DFT results

Q: What does r²SCAN give for P substituting for Sb in Ti3Sb in Pm-3n (1 in 8)?
A: The density of states within about 0.4 eV of the Fermi energy is 1.300 states/eV per atom.